Simulation summary

Task: estimate the DFT-HSE06 result for a neutral Ag interstitial in ZnN6 (P1) (28-atom cell).
Answer: computed largest energy gap near the Fermi level 1.747 eV, computed occupied-unoccupied gap 1.377 eV, total spin moment m_s of the cell 1 μ_B and largest local spin magnetic moment μ_spin 0.196 μ_B